First-principles data

MoS2, doped with 10^19.4 cm⁻³ Nb, grown at 1100 °C with anion share 0.9 | VASP (PBEsol) (remark: an upper limit) | log₁₀ of the concentration of compensating charges in cm⁻³ 12
arsenic-doped ZnTe containing 5 mol% MgTe, with a dopant concentration of 10^18 cm⁻³, after growth in 10^−1 bar of hydrogen at 500 °C and anion share 0.25 followed by annealing at 450 °C | VASP (PBEsol) (remark: an upper limit) | log₁₀ of the concentration of compensating charges in cm⁻³ 12
(Mg, In)-codoped AlN (10^15.7 and 10^19 cm⁻³, respectively) grown at 1100 °C with anion share 1 under a hydrogen partial pressure of 10^0 bar and post-annealed at 850 °C | Our DFT code (r2SCAN) (remark: hydrogen from H2 or its compound with the anion, whichever gives it the lower chemical potential; an upper limit) | log₁₀ of the concentration of compensating charges in cm⁻³ 12
crystal of Cu2O with lithium doping of 10^18 per cm³, thermally annealed at 400 °C following 1010 °C growth at anion share 1 under hydrogen at 10^−1 bar | HSE06 defect energies in mass-action equilibrium (remark: hydrogen from H2 or its compound with the anion, whichever gives it the lower chemical potential) | log₁₀ of the concentration of compensating charges in cm⁻³ 15.05
c-BN:Be ([Be] = 10^18.8 cm⁻³, growth temperature 1700 °C, anion share 1) | VASP (PBEsol) (remark: an upper limit) | log₁₀ of the concentration of compensating charges in cm⁻³ 12
WS2, doped with 10^19.7 cm⁻³ Ta, grown at 675 °C with anion share 0.6 and 10^−0.5 bar of hydrogen, annealed at 650 °C | VASP (PBEsol with hybrid band edges) (remark: hydrogen from H2 or its compound with the anion, whichever gives it the lower chemical potential; an upper limit) | log₁₀ of the concentration of compensating charges in cm⁻³ 12
10^17.5 cm⁻³ Li-doped SnO from growth at 400 °C and anion share 1 | HSE (33% exact exchange) defect energies in mass action (remark: an upper limit) | log₁₀ of the concentration of compensating charges in cm⁻³ 12
crystal of BAs with beryllium doping of 10^18.5 per cm³, thermally annealed at 600 °C following 900 °C growth at anion share 0 under hydrogen at 10^−1 bar | VASP (PBEsol) (remark: an upper limit) | log₁₀ of the concentration of compensating charges in cm⁻³ 12
phosphorus-doped ZnTe containing 10 mol% CdTe, with a dopant concentration of 10^17.05 cm⁻³, after growth in 10^0 bar of hydrogen at 900 °C and anion share 0.4 followed by annealing at 400 °C | Our DFT code (r2SCAN) (remark: an upper limit) | log₁₀ of the concentration of compensating charges in cm⁻³ 12
10^20.64 cm⁻³ Ta-doped WSe2 from growth at 1000 °C and anion share 0.6 | VASP (PBEsol with hybrid band edges) (remark: an upper limit) | log₁₀ of the concentration of compensating charges in cm⁻³ 12
crystal of GaSe with phosphorus doping of 10^20.5 per cm³, thermally annealed at 500 °C following 500 °C growth at anion share 1 under hydrogen at 10^0 bar | Our DFT code (r2SCAN) (remark: an upper limit) | log₁₀ of the concentration of compensating charges in cm⁻³ 12
4H-SiC, doped with 10^17 cm⁻³ Al, grown at 1600 °C with anion share 0.7 | Our DFT code (r2SCAN) (remark: an upper limit) | log₁₀ of the concentration of compensating charges in cm⁻³ 12
10^19.3 cm⁻³ P-doped ZnTe from growth at 650 °C and anion share 0.4 | VASP (PBEsol) (remark: an upper limit) | log₁₀ of the concentration of compensating charges in cm⁻³ 12
WSe2–WS2 alloy (5% WS2) doped with Ta to 10^20.61 cm⁻³ and grown at 1100 °C at anion share 0.8 | HSE06 defect energies with mass action (remark: an upper limit) | log₁₀ of the concentration of compensating charges in cm⁻³ 12
Ga-doped Ge with a doping level of 10^19.95 cm⁻³ and a growth temperature of 600 °C | HSE (25% exact exchange in Si, 33% in Ge) defect energies with mass action (remark: an upper limit) | log₁₀ of the concentration of compensating charges in cm⁻³ 12
niobium-doped WS2 containing 25 mol% MoS2, with a dopant concentration of 10^20.62 cm⁻³, after growth in 10^−4 bar of hydrogen at 800 °C and anion share 1 followed by annealing at 675 °C | Our DFT code (r2SCAN) (remark: hydrogen from H2 or its compound with the anion, whichever gives it the lower chemical potential; an upper limit) | log₁₀ of the concentration of compensating charges in cm⁻³ 12
B-doped Si with a doping level of 10^18 cm⁻³ and a growth temperature of 650 °C | Our DFT code (r2SCAN) (remark: an upper limit) | log₁₀ of the concentration of compensating charges in cm⁻³ 12
10^18.5 cm⁻³ Be-doped GaAs from growth at 520 °C and anion share 0.6 | VASP (PBEsol) (remark: an upper limit) | log₁₀ of the concentration of compensating charges in cm⁻³ 12
crystal of BAs with beryllium doping of 10^18.8 per cm³, thermally annealed at 575 °C following 900 °C growth at anion share 0.5 under hydrogen at 10^−3 bar | Our DFT code (r2SCAN) (remark: an upper limit) | log₁₀ of the concentration of compensating charges in cm⁻³ 12
10^19.8 cm⁻³ Ga-doped Ge–50 at.% Si grown at a temperature of 600 °C | Our DFT code (r2SCAN) (remark: an upper limit) | log₁₀ of the concentration of compensating charges in cm⁻³ 12
10^19 cm⁻³ P-doped ZnTe from growth at 800 °C and anion share 0.35 | Our DFT code (r2SCAN) (remark: an upper limit) | log₁₀ of the concentration of compensating charges in cm⁻³ 12
WSe2 with 30% WS2, doped with 10^20.62 cm⁻³ Nb, grown at 950 °C with anion share 0.7 | Our DFT code (r2SCAN) (remark: an upper limit) | log₁₀ of the concentration of compensating charges in cm⁻³ 12
10^18.2 cm⁻³ Na-doped SnSe from growth at 310 °C and anion share 1 | HSE (33% exact exchange) defect energies in mass action (remark: an upper limit) | log₁₀ of the concentration of compensating charges in cm⁻³ 12
CuAlO2 grown in a hydrogen ambient (10^−1 bar, 410 °C, anion share 0.62, Cu share 1) with Mg at a doping level of 10^20.53 cm⁻³ and given a post-growth anneal at 410 °C | Our DFT code (r2SCAN) (remark: hydrogen from H2 or its compound with the anion, whichever gives it the lower chemical potential; an upper limit) | log₁₀ of the concentration of compensating charges in cm⁻³ 12
10^18.75 cm⁻³ Tl-doped SnS from growth at 300 °C and anion share 1 | Our DFT code (r2SCAN) (remark: an upper limit) | log₁₀ of the concentration of compensating charges in cm⁻³ 12
10^19.5 cm⁻³ Ga-doped Ge–10 at.% Si grown at a temperature of 600 °C | Our DFT code (r2SCAN) (remark: an upper limit) | log₁₀ of the concentration of compensating charges in cm⁻³ 12
10^19 cm⁻³ Na-doped SnS from growth at 350 °C and anion share 1 | VASP (PBEsol with hybrid band edges) (remark: an upper limit) | log₁₀ of the concentration of compensating charges in cm⁻³ 12
SnO, doped with 10^19.56 cm⁻³ Na and 10^19.4 cm⁻³ Pb, grown at 300 °C with anion share 1 | VASP (PBEsol) (remark: an upper limit) | log₁₀ of the concentration of compensating charges in cm⁻³ 12
B-doped diamond (C) grown at 1700 °C with a dopant concentration of 10^19.05 cm⁻³ | VASP (PBEsol) (remark: an upper limit) | log₁₀ of the concentration of compensating charges in cm⁻³ 12
10^19.23 cm⁻³ B-doped Si–5 at.% Ge grown at a temperature of 900 °C | VASP (PBEsol with hybrid band edges) (remark: an upper limit) | log₁₀ of the concentration of compensating charges in cm⁻³ 12
10^20.11 cm⁻³ Ga-doped Ge–16 at.% Si grown at a temperature of 800 °C | HSE (25% exact exchange in Si, 33% in Ge) defect energies with mass action (remark: an upper limit) | log₁₀ of the concentration of compensating charges in cm⁻³ 12
10^18.93 cm⁻³ Cd-doped GaSb from growth at 520 °C and anion share 0.5 | HSE (33% exact exchange) defect energies in mass action (remark: an upper limit) | log₁₀ of the concentration of compensating charges in cm⁻³ 12